Computed values

| Formula | System | Method | Remark | ΔE_max of the proposed path vs. adsorbed reactant [eV] |
|---|---|---|---|---|
| the reaction O3* → O2* + O* on Ru(0001) precovered with 2.9 PF3 per nm² | 1.02 nm² cell | optB88-vdW//rev-vdW-DF2 | the same calculation in rev-vdW-DF2 missed its lab check on clean surfaces' barriers; an adsorbed state may be short-lived; only a state on top of the layer, and a chemisorbed one may have been missed; it may split as it lands; no saddle was found on the path | 0.07 |